Computed values

formula  space group  system  experiment  method  remark  result
cubic CdIn₂S₄(310) surface  Fd-3m, no. 227  -  -  r2SCAN+rVV10  -  surface energy 0.68 J/m2
monoclinic N₃Sc₂Ti₂(31-1) surface  C2/m, no. 12  -  -  the study of adsorption in HSE06 (starting from r2SCAN's structures)  -  adsorption energy of O by HSE06 -2.835 eV
tetragonal RbSe₄Tb  P4/nbm, no. 125  -  -  r2SCAN meta-GGA  -  formation energy -1.36 eV/atom
ThOSe  P4/nmm  -  density = 9.61 g/cm³ (PbFCl type, directly measured density)  r2SCAN meta-GGA  -  density 9.42 g/cm³; energy above competing phases -98 meV/atom; cohesive energy 6.99 eV/atom
monoclinic NbO₄Sm  C2/c, no. 15  U: 5, valence: 3  -  r2SCAN+U, with Sm³⁺ and U = 5 eV  -  position of the highest filled 4f level by r2SCAN+U -2.6 eV; position of the lowest empty 4f level by r2SCAN+U 3.4 eV
monoclinic CuRhTe₄  P2/m, no. 10  -  -  r2SCAN meta-GGA  -  net magnetic moment 0.00 μB/atom
cubic AlN₄Ti₃  Pm-3m, no. 221  dilute S impurity  -  r2SCAN meta-GGA  -  heat of solution of S on N's site 0.50 eV; heat of solution of S on N's site at saturation 2.76 eV; change of volume by one atom of S on N's site 12.1 Å³
orthorhombic Ge₃SiTi₂  Pmma, no. 51  -  -  r2SCAN meta-GGA  -  shear modulus 88 GPa; Young's modulus 211 GPa
tetragonal MgO₅Zn₄  I4/m, no. 87  -  -  r2SCAN+rVV10  -  bulk modulus 192 GPa
CuRhSnS4  Imma  -  -  HSE06 hybrid DFT  -  complexity factor of the holes in HSE06 2.6; hole mass in HSE06, in the lightest direction 0.55 mₑ; hole mass in HSE06, in the heaviest direction 2.15 mₑ; least vertical distance from the holes' band to the next, near its edge, in HSE06 0.04 eV; assured complexity factor of the holes in HSE06 2.0; assured density-of-states mass of the holes in HSE06 1.77 mₑ
Sc24CrSe24S23  P1  -  -  r2SCAN meta-GGA  -  volume 21.1 Å³/atom
orthorhombic Ge₅Li₃Sr₂  Ibam, no. 72  -  -  r2SCAN meta-GGA  -  formation energy -0.45 eV/atom
PbZrO4  P2/c  -  -  HSE06 hybrid DFT  -  calculated band gap 3.34 eV
NaCu6In6  Immm  (010) surface  -  r2SCAN meta-GGA  -  surface energy 0.71 J/m2
Zr3WN6  Ia-3  (111) surface  -  r2SCAN meta-GGA  -  ionization energy 5.34 eV
monoclinic Ag₈BiRh₇S₁₆  Cm, no. 8  -  -  r2SCANh  -  calculated band gap 0.61 eV
Pd3Tl2S2  R-3m  (0001) surface, slab: large  -  r2SCAN meta-GGA  -  adsorption energy of N by r2SCAN 1.88 eV
tetragonal Fe₂GeSi(110) surface  P4/mmm, no. 123  spin-paired calculation  -  DFT (PBEsol)  -  surface energy 1.57 J/m2
hexagonal GeN₂Ti₃(10-10) surface  P6₃/mmc, no. 194  -  -  RPBE  -  adsorption energy of H by RPBE 0.125 eV
hexagonal GeMnZr  P-62m, no. 189  -  -  r2SCAN, at 300 K with vibrations  -  volume at 300 K with vibrations by r2SCAN 17.33 Å³ per atom
triclinic Al₃Fe₃Sn₂(010) surface  P-1, no. 2  -  -  r2SCAN meta-GGA  -  work function 4.33 eV
monoclinic In₄O₈Si  C2/m, no. 12  -  -  r2SCAN meta-GGA  -  calculated least direct gap 1.94 eV
Ta2Ru  I4/mmm  -  -  r2SCAN meta-GGA  -  calculated band gap 0.00 eV
monoclinic InO₄₀Sc₁₅Sr₁₆  Cm, no. 8  -  -  r2SCAN meta-GGA  -  net magnetic moment 0.00 μB/atom
monoclinic Ag₁₆Cd₇NiO₃₂Si₈  C2, no. 5  -  -  r2SCAN meta-GGA  -  density 6.53 g/cm³; energy above competing phases 74 meV/atom; cohesive energy 4.37 eV/atom
orthorhombic BiO₄V(010) surface  Pbcn, no. 60  -  -  band alignment in G0W0 (on r2SCAN's bands)  -  ionisation energy by G0W0 8.35 eV; electron affinity by G0W0 at the most stable face 4.41 eV
rhombohedral Al₂Mg₆Sr(10-11) surface  R-3m, no. 166  -  -  r2SCAN+rVV10  -  surface energy 0.70 J/m2
orthorhombic Ba₂InSbTe₅  Pnma, no. 62  elements: metals  -  r2SCAN meta-GGA  -  energy of the cheapest swap of two unlike atoms 1.26 eV
monoclinic Al₃Ba₆CoO₁₅Sm₂  Cc, no. 9  -  -  r2SCAN meta-GGA  -  density 6.17 g/cm³
murdochite-type MnNi₆O₈  -  -  -  r2SCAN+U  the magnetic order is undecided  net magnetic moment 0.20 μB/atom
Gd2PdAl3  P63/mmc  -  -  r2SCAN meta-GGA  -  largest atomic moment 7.33 μB; magnetisation 1.51 T; size of the spin polarisation at Fermi level 36 %; lead of parallel spins over the best other order 15 meV per magnetic atom
NaCl-type BaTe  -  -  -  HSE06 with spin-orbit coupling where it matters, averaged at 300 K, over all directions  -  mean hole mass in HSE06 0.53 mₑ